Computed values

Task: estimate the r2SCAN+rVV10 result for a freestanding (001)-oriented monoclinic ZrO2 (P21/c) thin film with a thickness of 6 cation layers (p(2×1), clean surfaces, 1 Hf on Zr sites per 54 Å², dopants in the central layers) (remark: not checked against measurements).
Answer: ECN_av(Hf) 6.8, average Hf bond length 2.137 Å, mean Hf Bader charge 2.66 e and bond-vector change averaged over bonds far from the dopants 0.00 Å